First-principles data

Mg(0001) deposited on Ti-terminated Ti3SiC2(0001) (312 MAX structure)
functional: r²SCAN+rVV10
work of separation W_sep: 2.61 J m-2
work of adhesion (limited to the metal's work of cohesion): 1.33 J m-2
wetting angle: 0 deg
metal–substrate distance: 2.65 Å